Task: estimate the PBE result for SiO2 (P6222) (+2% biaxial strain in the (10-10) plane).
Answer: energy relative to the unstrained structure 7.026 meV per atom and average in-plane stress (tensile positive) 4.135 GPa

Task: estimate the PET-OMat-S (machine-learned potential) result for monoclinic Cd3 Cu3 S5 Se1 (Cm, #8).
Answer: bulk elastic modulus 61 GPa

Q: What does PBE give for IrCu2 (P-3m1)?
A: The crystal density is 13.51 g cm⁻³, the average nearest-neighbor distance is 2.586 Å, the a is 2.663 Å, the cell parameter along the c axis is 6.387 Å and the average nearest-neighbor distance at the 12-coordinate Ir site is 2.665 Å.

Task: estimate the PET-OMat-S (machine-learned potential) result for rhombohedral intermetallic Ni<sub>2</sub>Cu<sub>3</sub>Al<sub>2</sub> (R3m, #160) (-2% biaxial strain parallel to (0001)).
Answer: energy relative to the unstrained structure 7.756 meV per atom and average in-plane stress (tensile positive) -5.221 GPa

Task: estimate the PBE result for CuPt-ordered Ga2AsSb (R3m).
Answer: E<sub>form</sub> -0.22 eV per atom

Task: estimate the PET-MAD-S 1.6+D3(BJ) (machine-learned potential) result for rhombohedral Bi1 Sb1 Se1 Te2 (R3m, #160) (under uniaxial strain of +2.4% in the [0001] direction).
Answer: volume per atom 32.2 Å³ per atom

Task: estimate the PBE result for tetragonal intermetallic NiCdInZn (P4mm, #99) (in the PtCdInZn lattice).
Answer: DOS within ~0.2 eV of E<sub>F</sub> 0.347 states/eV per atom and ⟨v<sub>F</sub>⟩ 7.500 10⁵ m/s

Q: What does PBEsol give for orthorhombic intermetallic MnFeNi<sub>2</sub> (Pmmm, #47)?
A: The DOS within ~0.2 eV of E<sub>F</sub> is 0.898 states/eV per atom, the spin polarization near E<sub>F</sub> is -44.30 % and the largest single-site spin moment (m<sub>max</sub>) is 3.284 μB.

Task: estimate the LDA result for Ge2HfSnO6 (I4mm) (at 6 GPa).
Answer: volume per atom 12.6 Å³ per atom

Task: estimate the PBEsol result for tetragonal potassium lanthanum tin selenide KLaSn<sub>2</sub>Se<sub>6</sub> (P4/mmm, #123) (in the KLaSn<sub>2</sub>S<sub>6</sub> lattice).
Answer: average nearest-neighbor distance 2.681 Å and average nearest-neighbor distance at the 2-coordinate Se site 2.559 Å

Q: What does PBE give for AlTaO4 (I-4m2)?
A: The static dielectric constant is 16.9.

Q: What does PBEsol give for Pd5AuSn2 (Amm2) (at 4 GPa)?
A: The longest Au bond length in the first coordination shell is 2.910 Å and the ΔV/V is -2.141 %.

Q: What does r2SCAN give for Ga4HfGeSi2O14 (Cm)?
A: The E<sub>form</sub> is -2.50 eV per atom.

Task: estimate the r2SCANh result for tetragonal sodium cesium telluride NaCsTe (P4/nmm, #129).
Answer: calculated band-gap energy 2.15 eV

Task: estimate the PBEsol result for tetragonal As1 Gd2 O2 (I4/mmm, #139).
Answer: DOS within ~0.2 eV of E<sub>F</sub> 0.174 states/eV per atom, spin polarization near E<sub>F</sub> -2.73 % and largest single-site spin moment (m<sub>max</sub>) 6.772 μB

Q: What does PBE+U give for monoclinic copper gallium aluminum oxide Cu<sub>2</sub>GaAlO<sub>4</sub> (C2/m, #12)?
A: The conduction-band effective mass is 0.44 mₑ.

Q: What does PBEsol give for SrPbZr2S6 (Pmm2)?
A: The volume per atom is 24.9 Å³ per atom.

Q: What does PET-MAD-S 1.6 (machine-learned potential) give for monoclinic Ge1 Hf4 Si3 (P2/m, #10) (remark: without LO-TO splitting)?
A: The highest phonon wavenumber at q = 0 (without LO–TO splitting) is 360 cm⁻¹.

Q: What does PBE give for a 2D sheet of indium bromide InBr?
A: The VBM depth below vacuum is 5.05 eV.

Q: What does r2SCAN give for tetragonal iron thallium vanadium oxide FeTl<sub>2</sub>V<sub>2</sub>O<sub>8</sub> (P4bm, #100)?
A: The net spin moment is 0.31 Bohr magnetons per atom.

Q: What does PBE give for Nd3MnGa10 (Pmmm)?
A: The volume per atom is 20.5 Å³ per atom.

Q: What does MACE-MPA-0 (machine-learned potential) give for cubic intermetallic KRbAu<sub>2</sub> (Fm-3m, #225)?
A: The volume per atom is 34.6 Å³ per atom.

Task: estimate the PBEsol result for orthorhombic Ag1 Ga1 O1 S1 (Pmm2, #25).
Answer: DOS within ~0.2 eV of E<sub>F</sub> 0.122 states/eV per atom

Task: estimate the r2SCAN result for orthorhombic hafnium oxide Hf<sub>3</sub>O<sub>8</sub> (Cmmm, #65) (remark: doubtful).
Answer: DOS within ~0.4 eV of E<sub>F</sub> 1.110 states/eV per atom